Simulation summary

a-HfO₂-coated a-Al₂O₃, O atom (bonded to 3 Al at 1.80 to 1.86 Å; 4.1 Å from the defect's centre; 2.8 Å into the amorphous Al2O3 from the interface) at interstitial H (charge -1; 0.1 Å into the amorphous HfO2 from the interface) in a stack | HSE06 ΔSCF (remark: atoms' shifts narrowly missed their lab check; one small model of the interface; includes a wider rearrangement of the stack) | core-level O 1s binding-energy shift (relative to the mean line inside the amorphous Al2O3 without the defect) -0.32 eV
the gas-phase reaction CoCp2 + C6H5OH → Co(OC6H5)Cp + CpH, second reactant: a molecular model of a phenolic hydroxyl; surface modeled: an oxidised carbon mask, or a resist | r2SCAN-D4//ωB97X-D3(BJ) (remark: not checked against measurements; a ground state's spin is unsure) | reaction enthalpy at 298 K 110.0 kJ/mol
the gas-phase dissociation Ti(NMe2)3(O2CH)⁻ → Ti(NMe2)3 + O2CH⁻ | ωB97M-V//ωB97X-D3(BJ) (remark: not checked against measurements) | dissociation energy at 0 K 2.39 eV
SiO2 on the polar faces of GaN, Ga atom (bonded to 2 N at 1.87 to 1.91 Å, 1 O at 1.93 Å and 1 F at 2.08 Å; bonded to the added F; 0.7 Å into the GaN from the interface at the Ga face (0001) of GaN) at an N vacancy with added F (charge +2; 1.4 Å into the GaN from the interface at the Ga face (0001) of GaN) in a stack | HSE06 (remark: one small model of the interface) | intrinsic-atomic-orbital (IAO) charge of Ga (ground state) 1.09 e
pristine Ta(110), surface Ta atom (bonded to 10 Ta, and to Si of the adsorbate; level with the adsorbate-free surface's top heavy atom) beside the adsorbed product of the step SiH2Cl* → SiH2* + Cl* (earlier: SiH2Cl2 dissociates at its bond to Cl), coverage 0.81 per nm² | PBEsol ΔSCF on r2SCAN+rVV10 geometries (remark: its lab check passed, but had no case like this; the product may have lower forms) | core-level Ta 4f7/2 binding energy (from the Fermi level, calibrated to one measured line) 21.77 eV | core-level Ta 4f7/2 binding-energy shift (relative to the substrate's own line) 0.20 eV
zinc-blende InP [F-43m], Se on P's site next to a vacancy of P, charge +1, spin 1/2, about C1 symmetry, nucleus: P with 4 In at 2.54 to 2.57 Å, 6.46 Å from the atom with the most spin | HSE06 (remark: this charge is never the stable one; the isotropic part lacks core polarization) | isotropic ³¹P hyperfine coupling a 139 MHz | axial ³¹P hyperfine coupling b (A∥ = a + 2b) 18.4 MHz
calcium-doped zinc blende Zn₀.₆₇Mg₀.₃₃O, 8.33 at.% on the cation sublattice, stress-free, one quasi-random Zn28Mg16Ca4O48 cell | PBEsol (remark: not checked against measurements) | energy relative to the wurtzite phase 27.5 meV per formula unit
reaction Al(iPr-amd)(CH3)2* → Al(iPr-amd)(CH3)* + CH3* on Al-terminated NiAl(100), iPr-amd: N,N'-diisopropylacetamidinate | RPBE//rev-vdW-DF2 (remark: this method puts whole depositions too far uphill) | reaction energy (each species adsorbed separately) -1.03 eV
β-Si3N4(10-10) with 4.5 NH2 and 4.5 NH per nm², after replacing 3.0 NH2 per nm² by F, 1.32 nm² cell | r2SCAN+rVV10 | highest occupied level of the slab's upper half (relative to vacuum) -5.55 eV | lowest unoccupied level of the slab's upper half (relative to vacuum) -0.97 eV
monoclinic HfO₂, Mg–Sc complex (Mg_{Hf}–Sc_{Hf}), charge 0, spin 1/2, about C1 symmetry, nucleus: O with 1 O at 1.33 Å, 1 Sc at 2.28 Å, 1 Hf at 2.30 Å and 1 Mg at 2.44 Å, with the most spin | DD-PBE0 on HSE06 geometries | isotropic ¹⁷O hyperfine coupling a -42.1 MHz | axial ¹⁷O hyperfine coupling b (A∥ = a + 2b) -77.3 MHz | net spin on the atom (in its Voronoi cell) 0.430 electrons
gas-phase ion-pair formation e⁻ + SnH3(OSiMe3) → SnH3⁻ + OSiMe3⁺ (rearranged) + e⁻ | CCSD(T)//ωB97X-D3(BJ) (remark: not checked against measurements) | thermochemical threshold energy at 0 K 8.30 eV
glassy GeSe₂, reaction Ge-Se + HBr → Ge-Br + H-Se of one molecule with one Ge-Se bond, at one 2.39 Å bond picked for a low transition state, with the attacked Ge bonded to 4 Se, and the leaving Se to 2 Ge at an angle of 103° to the bond | PBE0-D3(BJ) on r2SCAN+rVV10 geometries (remark: not checked against measurements; a learned potential made the glass; counted from a lower form of the glass) | energy of the molecule beside the bond before it reacts (relative to the free gas and the empty glass) -0.42 eV
TiSi₂ [Fddd, #70], C–vacancy complex (Cᵢ–V_{Si}), with a the shortest axis and c the longest | PBEsol + defect scattering theory (remark: not checked against measurements) | residual resistivity in the dilute limit (averaged over directions) 23.0 μΩ cm per at.%
gas-phase abstraction Si(CH3)3(N(CH3)2) + Br → Si(CH2)(CH3)2(N(CH3)2) + HBr | ωB97M-V//ωB97X-D3(BJ) | reaction enthalpy at 298 K 65.5 kJ/mol | Gibbs energy of reaction at 100 °C and 1 bar 54.0 kJ/mol | Gibbs energy of reaction at 200 °C and 1 bar 50.8 kJ/mol | Gibbs energy of reaction at 300 °C and 1 bar 47.6 kJ/mol | Gibbs energy of reaction at 400 °C and 1 bar 44.4 kJ/mol
hexagonal La₂O₃, substitutional Cr on the La site (Cr_{La}), net spin 1 μB at charge +2 and 2 μB at charge +1 | r2SCAN (remark: from an extrapolated curve; such barriers missed their lab check, and real ones can be far lower) | classical capture barrier from the configuration-coordinate curves (electron capture at charge +2) 1.02 eV
RuSi [Pm3̄m, #221], Pd dissolved, rich limits set by the pure elements or spontaneous vacancies, ignoring other compounds | r2SCAN (remark: not checked against measurements) | equilibrium activation energy of diffusion as an interstitial, from its most stable site (Ru-rich) 7.34 eV | equilibrium activation energy of diffusion as an interstitial, from its most stable site (Si-rich) 7.61 eV